First-principles data

Task: estimate the r2SCAN+D3(BJ) result for MgCdZnTe3 (Cm).
Answer: harmonic mean of the directional hole effective masses 0.334 m_e